Calculated properties

| crystal | symmetry | functional | result |
|---|---|---|---|
| C16H10O4 | No. 14 | r2SCAN+rVV10 | b-axis hole effective mass 1.4 m₀; c-axis hole effective mass 1.5 m₀; m_h* normal to the bc plane 5.0 m₀ |
| InRb3Br6 | No. 14 | r2SCAN+rVV10 | hole effective mass at 4° from the c* axis 7.3 m₀; b-axis hole effective mass 12 m₀; m_h* (4° from a) 15 m₀ |
| CuMnSe2O8 | No. 12 | r2SCAN+U | b-axis hole effective mass 3.3 m₀; c-axis hole effective mass 9.6 m₀ |
| NaEuW2O8 | I-4 | r2SCAN meta-GGA | basal-plane hole effective mass 3.2 m₀; c-axis hole effective mass 12 m₀ |
| BaSrMnO4 | I4mm | r2SCAN+U | basal-plane hole effective mass 1.2 m₀; c-axis hole effective mass 6.6 m₀ |
| Sc3AsO7 | No. 20 | r2SCAN meta-GGA | hole eff. mass (a direction) 0.85 m₀; c-axis hole effective mass 2.1 m₀; b-axis hole effective mass 2.7 m₀ |
| CaB3O4(OH)3 | P21/c | r2SCAN meta-GGA | b-axis hole effective mass 7.3 m₀; effective hole mass 12° away from the [101] direction 8.6 m₀; effective hole mass 20° away from the [10−1] direction 16 m₀ |
| ZrCrAgS4 | No. 74 | r2SCAN meta-GGA | hole eff. mass (a direction) 0.90 m₀; c-axis hole effective mass 1.0 m₀; b-axis hole effective mass 1.1 m₀ |
| FrNaPo | P4/nmm | r2SCAN+rVV10 | basal-plane hole effective mass 1.0 m₀; c-axis hole effective mass 3.0 m₀ |
| PdZnMgF6 | No. 163 | r2SCAN meta-GGA | basal-plane hole effective mass 19 m₀ |
| Zn3O(SO4)2 | P21/m | r2SCAN meta-GGA | b-axis hole effective mass 1.8 m₀; hole effective mass at 13° from the c* axis 2.7 m₀; m_h* (13° from a) 6.1 m₀ |
| NbMn2Sr3O9 | No. 164 | r2SCAN+U | basal-plane hole effective mass 0.49 m₀; c-axis hole effective mass 0.40 m₀ |
| tohdite (Al5O8H) | - | r2SCAN meta-GGA | basal-plane hole effective mass 4.2 m₀; c-axis hole effective mass 2.2 m₀ |
| GeTeBr | No. 12 | r2SCAN+rVV10 | b-axis hole effective mass 0.15 m₀; m_h* (4° from a) 0.82 m₀; hole effective mass at 4° from the c* axis 5.9 m₀ |
| TlCsSiSeS2 | No. 12 | r2SCAN+rVV10 | b-axis hole effective mass 0.55 m₀; valence-band hole effective mass at an angle of 7° to c 5.2 m₀; hole effective mass at 7° from the a* axis 7.0 m₀ |
| NaSm2IrO6 | P21/c | r2SCAN meta-GGA | hole effective mass at 16° from the a* axis 5.4 m₀; b-axis hole effective mass 12 m₀; valence-band hole effective mass at an angle of 16° to c 16 m₀ |
| V3OF11 | P1 | r2SCAN+U+rVV10 | effective hole mass along a direction 4 degrees from the crystallographic b axis 3.1 m₀; hole effective mass at 4° from the a* axis 27 m₀ |
| Rb6IBr2Cl3 | C2/m | r2SCAN+rVV10 | b-axis hole effective mass 0.87 m₀; c-axis hole effective mass 50 m₀ |
| MnLi4OF5 | No. 12 | r2SCAN+U | effective hole mass 10° away from the [101] direction 3.8 m₀; b-axis hole effective mass 5.1 m₀; effective hole mass 17° away from the [10−1] direction 14 m₀ |
| PaNi2YO6 | No. 14 | r2SCAN+U | b-axis hole effective mass 3.3 m₀; effective hole mass 21° away from the [101] direction 5.4 m₀; effective hole mass 16° away from the [10−1] direction 7.3 m₀ |
| PuTh2Ca3P6 | No. 12 | r2SCAN+rVV10 | hole effective mass at 6° from the a* axis 0.61 m₀; b-axis hole effective mass 1.3 m₀; valence-band hole effective mass at an angle of 6° to c 1.4 m₀ |
| Al2BaH8 | No. 166 | r2SCAN meta-GGA | basal-plane hole effective mass 0.98 m₀; c-axis hole effective mass 4.8 m₀ |
| Zn2SrF6 | No. 162 | r2SCAN meta-GGA | basal-plane hole effective mass 5.5 m₀; c-axis hole effective mass 42 m₀ |
| ScBi2TlO6 | No. 146 | r2SCAN meta-GGA | basal-plane hole effective mass 2.9 m₀; c-axis hole effective mass 3.7 m₀ |
| Li3Er3SnS8 | R-3m | r2SCAN meta-GGA | basal-plane hole effective mass 2.0 m₀; c-axis hole effective mass 0.51 m₀ |
| Sr3Si8P14 | No. 14 | r2SCAN meta-GGA | c-axis hole effective mass 0.37 m₀; b-axis hole effective mass 0.39 m₀; m_h* normal to the bc plane 5.3 m₀ |
| C11H11N5O7 | No. 2 | r2SCAN+rVV10 | hole eff. mass (a direction) 1.3 m₀ |
| TiLaSe3 | No. 62 | r2SCAN meta-GGA | b-axis hole effective mass 1.2 m₀; hole eff. mass (a direction) 14 m₀; c-axis hole effective mass 41 m₀ |
| Ca4N2ClF | No. 166 | r2SCAN meta-GGA | basal-plane hole effective mass 4.2 m₀; c-axis hole effective mass 38 m₀ |
| ZrMnCu2S4 | No. 121 | r2SCAN meta-GGA | basal-plane hole effective mass 2.4 m₀; c-axis hole effective mass 3.2 m₀ |
| Ca2O2F2 | No. 12 | r2SCAN meta-GGA | hole eff. mass (a direction) 1.1 m₀; b-axis hole effective mass 1.8 m₀ |
| CuBi2SbS5 | No. 36 | r2SCAN meta-GGA | hole eff. mass (a direction) 0.66 m₀; c-axis hole effective mass 1.4 m₀ |